Calculated properties

crystal & symmetry & case & theory & volume [Å³ per atom] \\
\hline
In2GaSb3 & Imm2 & +3.6% uniaxial strain parallel to [100] & PET-OMat-S (machine-learned potential) & 34.8 \\